First-principles data

fluorite-type PtAl2 [Fm-3m], Zn substituting for Pt, 1 in 8 by DFT-PBEsol => average DOS within approximately ±0.4 eV of the Fermi level 0.370 states/eV per atom
tetragonal NbVB [I4/mmm], neutral vacant Nb site (Va_Nb), periodic cell with 30 atoms by vdW-DF3-opt1 => average DOS within approximately ±0.4 eV of the Fermi level 0.525 states/eV per atom